Task: estimate the transition-state theory on optB88-vdW//r2SCAN+rVV10 result for the reaction EtI → I* + C2H5* (EtI = iodoethane) on clean (100) surface of TiN (1.16 nm² supercell, gas pressure 10 Pa) (remark: r2SCAN+rVV10 missed its lab check on sticking probabilities; no saddle was found).
Answer: log10 of the site-normalized forward reaction rate in s⁻¹ at 250 °C, treating the reaction as irreversible 4.3

Q: What does transition-state theory on HSE06-D3(BJ)//r2SCAN+rVV10 give for the reaction Hf(NO3)4 → Hf(NO3)3* + NO3* at a full inhibitor layer of acetic acid (bound by AcOH + OH* → C2H3O2* + H2O; 6.7 per nm²) on a-HfO2 slab with 6.7 surface OH per nm² (1.19 nm² supercell, gas pressure 10 Pa) (remark: not checked against measurements; a higher saddle may lie on the way; a surface atom is drawn up, over an unknown barrier; no saddle was found; one patch of a glass that a learned potential made; the products lie above the transition state; with estimated vibrations)?
A: The log10 of the site-normalized forward reaction rate in s⁻¹ at 250 °C, treating the reaction as irreversible is -11.3.